Simulation summary

## o-hafnium(IV) oxide in Pca2₁, No. 29, N_{O}-N_{O} complex, charge +3, spin 1/2, on the O site with 3 Hf at a mean 2.10 Å and the O site with 4 Hf at a mean 2.18 Å, about C1 symmetry, nucleus: O with 3 Hf at 2.04 to 2.16 Å, 2.62 Å from the atom with the most spin
HSE results
remark: the electron may be partly the host's own
principal component of A(¹⁷O) with the smallest absolute value: -5.58 MHz
principal component of A(¹⁷O) with the second-largest magnitude: -5.73 MHz
largest-magnitude principal value of the ¹⁷O hyperfine tensor: -17.6 MHz
A_iso^core(¹⁷O): 3.06 MHz